Simulation summary

Task: estimate the r2SCAN+U result for monoclinic CrP₄O₁₂ (P2₁).
Answer: magnetic moment per atom 0.12 μB/atom

Q: What does r²SCAN give for NiV3S6 (P-1)?
A: The magnetic moment per atom is 0.30 μB/atom.

Q: What does r2SCAN+U give for VAsO2Br (P21/m)?
A: The magnetic moment per atom is 0.00 μB/atom.

Q: What does r2SCAN+U+rVV10 give for trigonal CsNaFe₂I₈ (P3̄)?
A: The magnetic moment per atom is 0.00 μB/atom.

Q: What does r²SCAN give for orthorhombic Sc₄Ga₃Si (Pmm2)?
A: The magnetic moment per atom is 0.07 μB/atom.

Task: estimate the r2SCAN+rVV10 result for rhombohedral Tl₃PaU₃Te₈ (R3̄m).
Answer: magnetic moment per atom 0.00 μB/atom

Q: What does r²SCAN give for cubic Ru₂ZnGe (Fm3̄m)?
A: The magnetic moment per atom is 0.10 μB/atom.

Q: What does r2SCAN+U give for monoclinic MnSn₂F₁₁ (C2)?
A: The magnetic moment per atom is 0.29 μB/atom.

Task: estimate the r2SCAN+U result for trigonal Rb₂Fe₄O₇ (P3̄1m).
Answer: magnetic moment per atom 0.00 μB/atom

Task: estimate the r²SCAN result for monoclinic Sc₂Mn₃Si₄ (P2₁/c).
Answer: magnetic moment per atom 0.00 μB/atom

Q: What does r²SCAN give for monoclinic La₂Fe₂C₃ (C2/m)?
A: The magnetic moment per atom is 0.00 μB/atom.

Task: estimate the r²SCAN result for orthorhombic CaYIr₆B₄ (Pmmm).
Answer: magnetic moment per atom 0.01 μB/atom

Task: estimate the r²SCAN result for V4Ru5Si (P4/mmm).
Answer: magnetic moment per atom 0.33 μB/atom

Q: What does r²SCAN give for CsPuO4 (P21/c)?
A: The magnetic moment per atom is 0.00 μB/atom.

Task: estimate the r2SCAN+U result for Ba3Al2PuO8 (P-3m1).
Answer: magnetic moment per atom 0.29 μB/atom

Q: What does r2SCAN+U give for tetragonal CrZrNbO₆ (P4₂nm)?
A: The magnetic moment per atom is 0.00 μB/atom.